## CaCoAs (P4/nmm, No. 129)
r2SCAN results
nearest neighbours (Co–As): 2.48 Å
nearest neighbours (Ca–As): 2.98 Å

## HfAgGa (P-6m2, No. 187)
r2SCAN results
states at the Fermi level per eV per atom of its element (Hf 5d): 1.01
states at the Fermi level per eV per atom of its element (Ag 4d): 0.072
states at the Fermi level per eV per atom of its element (Ga 4s): 0.009
states at the Fermi level per eV per atom of its element (Ga 4p): 0.20

## Sc3BO6 (Cmc21, No. 36)
r2SCAN results
nearest neighbours (B–O): 1.49 Å
nearest neighbours (Sc–O): 2.01 Å

## K3Hg4 (Immm, No. 71)
r2SCAN results
states at Fermi level with spin-orbit coupling: 0.43 per eV per atom

## Ag2PdF8 (P21/c, No. 14)
r2SCAN shifted to the HSE06 gap results
calculated onset above band gap: 0.13 eV
onset of direct absorption at 10 per μm: 2.67 eV
direct absorption at 589 nm: 0.00 per μm
efficiency of an ideal solar cell 0.5 μm thick by direct absorption: 13.6 %

## Cs2KScBr6 (Fm-3m, No. 225)
r2SCAN+rVV10 results
distance to the next valence band: 0.00 eV

## AgRhF4 (C2/c, No. 15)
r2SCAN shifted to the HSE06 gap results
onset of direct absorption at 1 per μm: 3.45 eV
calculated onset above band gap: 0.21 eV
onset of direct absorption at 10 per μm: 3.79 eV
direct absorption at 589 nm: 0.00 per μm
efficiency of an ideal solar cell 0.5 μm thick by direct absorption: 1.4 %

## La3Pd3Zn (Cmcm, No. 63)
r2SCAN results
wavelength (dip in reflectance): 410 nm
reflectance (dip in reflectance): 38 %